Computed values

Compound  Case  Theory  Remark  Result
gaseous BEt2  name: diethylboron  r²SCAN-D4//ωB97X-D3(BJ)  -  adiabatic ionization energy 5.97 eV
gaseous RhOF2  name: difluorooxorhodium  CCSD(T)//ωB97X-D3(BJ)  not checked against measurements; a ground state's spin is unsure  adiabatic ionization energy 11.18 eV
gaseous ZnEt(thf)  name: ethyl(tetrahydrofuran)zinc  ωB97M-V//ωB97X-D3(BJ)  not checked against measurements  adiabatic ionization energy 4.84 eV
gaseous AlClBr  name: bromochloroaluminium  ωB97M-V//ωB97X-D3(BJ)  -  adiabatic ionization energy 7.61 eV
gaseous YF  name: yttrium monofluoride  CCSD(T)//ωB97X-D3(BJ)  -  adiabatic ionization energy 6.70 eV
gaseous Te(NH2)(NEtMe)  name: amido(ethylmethylamido)tellurium  PBE0-D3(BJ)//ωB97X-D3(BJ)  not checked against measurements; the ion is at best metastable  adiabatic ionization energy 6.95 eV
gaseous SiH(OtBu)  name: (tert-butoxo)hydridosilicon  ωB97M-V//ωB97X-D3(BJ)  not checked against measurements  adiabatic ionization energy 8.05 eV
gaseous NFBr2  name: dibromofluoroamine  CCSD(T)//ωB97X-D3(BJ)  not checked against measurements  adiabatic ionization energy 9.90 eV; vertical electron affinity 1.05 eV; adiabatic electron affinity (the anion is much stretched) 2.33 eV; anion vertical detachment energy (the anion is much stretched) 3.35 eV
gaseous GeF3Cl  name: chlorotrifluorogermane  r²SCAN-D4//ωB97X-D3(BJ)  not checked against measurements  adiabatic ionization energy 12.57 eV; vertical electron affinity 0.29 eV; adiabatic electron affinity 1.81 eV; anion vertical detachment energy 3.69 eV
gaseous CoCl  name: cobalt monochloride  ωB97M-V//ωB97X-D3(BJ)  not checked against measurements  adiabatic ionization energy 8.75 eV; vertical electron affinity 1.27 eV; adiabatic electron affinity 1.36 eV; anion vertical detachment energy 1.58 eV
gaseous pyrazine  -  r²SCAN-D4//ωB97X-D3(BJ)  -  adiabatic ionization energy 8.80 eV
gaseous CH3CH2CHCH2CH3  -  ωB97M-V//ωB97X-D3(BJ)  not checked against measurements  adiabatic ionization energy 7.00 eV
gaseous NH  name: imidogen  PBE0-D3(BJ)//ωB97X-D3(BJ)  a ground state's spin is unsure  adiabatic ionization energy 13.70 eV
gaseous SO(OH)2  name: sulfurous acid  r²SCAN-D4//ωB97X-D3(BJ)  -  adiabatic ionization energy 9.99 eV
gaseous BH2(tBu)  name: (tert-butyl)borane  r²SCAN-D4//ωB97X-D3(BJ)  not checked against measurements  adiabatic ionization energy (the cation is rearranged) 8.76 eV
gaseous Ir(CO)(SMe2)  name: carbonyl(dimethyl sulfide)iridium  ωB97M-V//ωB97X-D3(BJ)  not checked against measurements; a ground state's spin is unsure  adiabatic ionization energy 7.45 eV
gaseous CdI2  name: cadmium diiodide  ωB97M-V//ωB97X-D3(BJ)  not checked against measurements  adiabatic ionization energy 9.44 eV; adiabatic electron affinity 1.61 eV
gaseous MePO3H2  name: methylphosphonic acid  PBE0-D3(BJ)//ωB97X-D3(BJ)  not checked against measurements  adiabatic ionization energy 10.00 eV
gaseous GaH2Et  name: ethyldihydridogallium  r²SCAN-D4//ωB97X-D3(BJ)  not checked against measurements  adiabatic ionization energy 8.55 eV; adiabatic electron affinity 0.29 eV; anion vertical detachment energy 0.92 eV
gaseous RuO2(OH)  name: hydroxodioxoruthenium  PBE0-D3(BJ)//ωB97X-D3(BJ)  not checked against measurements  adiabatic ionization energy 10.08 eV; vertical electron affinity 2.35 eV; adiabatic electron affinity 2.72 eV; anion vertical detachment energy 2.94 eV
gaseous AlMe2(NMe2)  name: (dimethylamido)dimethylaluminium  ωB97M-V//ωB97X-D3(BJ)  not checked against measurements  adiabatic ionization energy 7.70 eV
gaseous BHCl2  name: dichloroborane  r²SCAN-D4//ωB97X-D3(BJ)  -  adiabatic ionization energy 10.91 eV
gaseous nPrCOOH  name: butyric acid  ωB97M-V//ωB97X-D3(BJ)  not checked against measurements  adiabatic ionization energy (the cation is rearranged) 9.32 eV
gaseous Si(O)H2  name: dihydridooxosilicon  B2GP-PLYP-D3(BJ)//ωB97X-D3(BJ)  the ion is at best metastable  adiabatic ionization energy 10.54 eV
gaseous 4-CF3C6H4NH2  name: 4-(trifluoromethyl)aniline  r²SCAN-D4//ωB97X-D3(BJ)  -  adiabatic ionization energy 7.90 eV
gaseous ZrCl  name: zirconium monochloride  r²SCAN-D4//ωB97X-D3(BJ)  not checked against measurements; a ground state's spin is unsure  adiabatic ionization energy 6.67 eV; vertical electron affinity 0.87 eV; adiabatic electron affinity 0.90 eV
gaseous AsMe2  name: dimethylarsenic  PBE0-D3(BJ)//ωB97X-D3(BJ)  -  adiabatic ionization energy 7.86 eV
gaseous Ru(NMe2)  name: (dimethylamido)ruthenium  r²SCAN-D4//ωB97X-D3(BJ)  not checked against measurements; a ground state's spin is unsure  adiabatic ionization energy 6.67 eV
gaseous MnCl(CO)4  name: tetracarbonylchloromanganese  B2GP-PLYP-D3(BJ)//ωB97X-D3(BJ)  not checked against measurements  adiabatic ionization energy 8.47 eV
gaseous VO(OH)2  name: dihydroxooxovanadium  ωB97M-V//ωB97X-D3(BJ)  not checked against measurements  adiabatic ionization energy 8.98 eV; vertical electron affinity 0.92 eV; adiabatic electron affinity 1.36 eV; anion vertical detachment energy 1.97 eV
gaseous C6H5F  name: fluorobenzene  r²SCAN-D4//ωB97X-D3(BJ)  -  adiabatic ionization energy 8.92 eV
gaseous Pt(O2CH)  name: (formato)platinum  ωB97M-V//ωB97X-D3(BJ)  not checked against measurements  adiabatic ionization energy 8.56 eV; vertical electron affinity 1.47 eV; adiabatic electron affinity (the anion is rearranged) 2.08 eV